Crystal & Case & Method & Remark & Optical charge-transition level from charge 0 to +1, relative to the 4H-SiC VBM [eV] & Lattice relaxation energy following the vertical 0 → +1 transition [eV] & Mass-weighted distortion ΔQ (+1/0) [amu^½ Å] \\
\hline
near-interface H interstitial in the nitrided SiO₂/4H-SiC(112̄0) stack & bonded to 1 C + 1 Si at q = +1 and to 3 Si at q = -1, 4H-SiC, 3.7 Å from interface 1 & HSE06 hybrid DFT & one site in one model; a metastable level; this method missed its lab check; includes rebonding & 1.61 & 0.88 & 4.7 \\